First-principles data

| compound | symmetry | system | method | remark | valence band maximum below the vacuum level [eV] |
|---|---|---|---|---|---|
| Y2Sc2AlN5 | C2/m | (100) facet, 14.1 Å thin film | r²SCAN | - | 2.77 |
| Pb2Sn2SeTe3 | C2/m | (100) facet, 14.5 Å thin film | HSE | - | 5.15 |
| Tl2ZnSiTe4 | I-42m | (100) facet, 8.3 Å thin film | r²SCAN | - | 5.60 |
| NiBi2F8 | C2/m | isolated sheet, 2 layers thick | HISS | not the ground state | 9.88 |